Calculations on Cl₈Li₃NaZn₂ (space group P2₁/m) with a symmetry test for piezoelectricity yield an absolute c-axis piezoelectric strain coefficient d33 of 0.0 pC/N, a maximum thickness-extensional electromechanical coupling k_t² of 0.0 %, a maximum longitudinal piezoelectric coefficient d33 of 0.0 pC/N, a maximum longitudinal piezoelectric stress coefficient of 0.00 C m⁻², a maximum e31,f of 0.00 C m⁻² and a largest g33 over all crystal orientations of 0 mV m/N.
Calculations on lutetium carbodiimide (space group R32) with r²SCAN, for one domain at 0 K yield an absolute c-axis piezoelectric strain coefficient d33 of 0.0 pC/N.
With a symmetry test for piezoelectricity, we obtain for Ca₂NbO₆Sc (space group P2₁/c) an absolute c-axis piezoelectric strain coefficient d33 of 0.0 pC/N, a maximum thickness-extensional electromechanical coupling k_t² of 0.0 %, a maximum longitudinal piezoelectric coefficient d33 of 0.0 pC/N, a maximum longitudinal piezoelectric stress coefficient of 0.00 C m⁻², a maximum e31,f of 0.00 C m⁻² and a largest g33 over all crystal orientations of 0 mV m/N.
Calculations on GeNa₂O₄Zn (space group Pc) with r²SCAN, for one domain at 0 K yield an absolute c-axis piezoelectric strain coefficient d33 of 16.9 pC/N.
With r²SCAN, for one domain at 0 K, we obtain for w-boron nitride an absolute c-axis piezoelectric strain coefficient d33 of 1.2 pC/N.
Calculations on barium zincate (space group P3₁21) with r²SCAN+rVV10, for one domain at 0 K yield an absolute c-axis piezoelectric strain coefficient d33 of 0.0 pC/N.
With r²SCAN, for one domain at 0 K, we obtain for Br₂H₁₂Sr₇ (space group P-6) an absolute c-axis piezoelectric strain coefficient d33 of 0.0 pC/N.
Calculations on sodium triniobate (space group Cm) with r²SCAN, for one domain at 0 K yield an absolute c-axis piezoelectric strain coefficient d33 of 36.0 pC/N.
Calculations on CsKS₂Te (space group Cmc2₁) with r²SCAN+rVV10, for one domain at 0 K yield an absolute c-axis piezoelectric strain coefficient d33 of 13.9 pC/N.
Calculations on Ca₄H₂O₁₁Si₃ (space group Ama2) with r²SCAN, for one domain at 0 K yield an absolute c-axis piezoelectric strain coefficient d33 of 2.7 pC/N.
With PBEsol, for one domain at 0 K, we obtain for Ba2BiVO6 (space group Cmc21) an absolute c-axis piezoelectric strain coefficient d33 of 2.1 pC/N.
Calculations on KI (space group P63/mmc) with a symmetry test for piezoelectricity yield an absolute c-axis piezoelectric strain coefficient d33 of 0.0 pC/N, a maximum thickness-extensional electromechanical coupling k_t² of 0.0 %, a maximum longitudinal piezoelectric coefficient d33 of 0.0 pC/N, a maximum longitudinal piezoelectric stress coefficient of 0.00 C m⁻², a maximum e31,f of 0.00 C m⁻² and a largest g33 over all crystal orientations of 0 mV m/N.
Calculations on BaMgS₂ (space group Cmc2₁) with r²SCAN+rVV10, for one domain at 0 K yield an absolute c-axis piezoelectric strain coefficient d33 of 17.5 pC/N.
Calculations on HoNaO₆Ti₂ (space group Pmc2₁) with r²SCAN, for one domain at 0 K yield an absolute c-axis piezoelectric strain coefficient d33 of 14.2 pC/N.
With r²SCAN, for one domain at 0 K, we obtain for O₅Sr₂W (space group Pna2₁) an absolute c-axis piezoelectric strain coefficient d33 of 21.8 pC/N.
With r²SCAN+rVV10, for one domain at 0 K, we obtain for zincblende lithium fluoride an absolute c-axis piezoelectric strain coefficient d33 of 0.0 pC/N.